Ru (P6_3/mmc, #194), (0001) fault at 50% of the 1/3[1-100] shear displacement, short supercell | DFT (r2SCAN) (remark: rough) | expansion normal to the fault 0.10 Å
InN (P6_3mc, #186), IDB* configuration of the (10-10) inversion domain boundary, p-type, carrier concentration 2×10²⁰ cm⁻³ | DFT (r2SCAN) | expansion normal to the fault 0.059 Å